Calculated properties

amorphous InGaZnO4 of low density (5.24 g/cm³), O atom (bonded to 1 In, 1 Ga and 1 Zn; 3.48 Å from the defect) at an O vacancy holding one H (charge -1; as H on metal; the missing O was bonded to 1 In and 2 Zn; nearest metals In at 1.7 Å, Zn at 1.8 Å, Zn at 1.9 Å, Zn at 2.5 Å and Zn at 3.2 Å) / r2SCAN meta-GGA (remark: such values missed their lab check; a learned potential made the glass; metals trap two of the electrons, and in HSE06 such forms are almost never as stable as charge +1) / ¹⁷O quadrupole coupling C_Q (eQV_zz/h): 5.55 MHz / η_Q: 0.40